Computed values

orthorhombic intermetallic SrRhBi2 (Cmcm, #63) | r2SCAN+rVV10 | crystal density 9.64 g/cm³ | energy relative to the most stable decomposition products 42 meV atom⁻¹ | cohesive energy 3.79 eV per atom | density of states at the Fermi level 0.31 per eV per atom
orthorhombic SrBiO2Cl (Cmcm, #63) | r2SCAN+rVV10 | crystal density 6.17 g/cm³ | energy relative to the most stable decomposition products -55 meV atom⁻¹ | cohesive energy 4.57 eV per atom
monoclinic GeSi2Se6 (C2/c, #15) | r2SCAN+rVV10 | crystal density 4.28 g/cm³ | energy relative to the most stable decomposition products 54 meV atom⁻¹ | cohesive energy 3.70 eV per atom
trigonal Ba8Ti3Nb4O24 (barium titanium niobium oxide) (P3m1, #156) | r²SCAN | crystal density 6.03 g/cm³ | energy relative to the most stable decomposition products 20 meV atom⁻¹ | cohesive energy 6.45 eV per atom
monoclinic potassium tetrachromate (Pc, #7) | r²SCAN | crystal density 2.73 g/cm³ | energy relative to the most stable decomposition products 22 meV atom⁻¹ | cohesive energy 4.64 eV per atom [experimental value: density = 2.66 g/cm³ (X-ray density, X-ray diffraction)]
tetragonal intermetallic BaLaSn (I4/mmm, #139) | GGA-PBEsol | crystal density 5.74 g/cm³ | energy relative to the most stable decomposition products 55 meV atom⁻¹ | density of states at the Fermi level 0.79 per eV per atom
trigonal ordered Mg0.2Zn0.8Se (P3m1, #156) | r²SCAN | crystal density 4.82 g/cm³ | energy relative to the most stable decomposition products 13 meV atom⁻¹ | cohesive energy 2.98 eV per atom
triclinic CuZn3InS5 (copper zinc indium sulfide) (P1, #1) | r²SCAN | crystal density 4.39 g/cm³ | energy relative to the most stable decomposition products 11 meV atom⁻¹ | cohesive energy 3.38 eV per atom